DFT results

| crystal | space group | case | theory | average distance d_avg from S to the 5 nearest atoms [angstrom] | average distance d_avg from Se to the 5 nearest atoms [angstrom] |
|---|---|---|---|---|---|
| ordered SnSe0.5S0.5 | Pm, #6 | 1:1 superlattice | r2SCAN+rVV10 | 2.949 | 2.957 |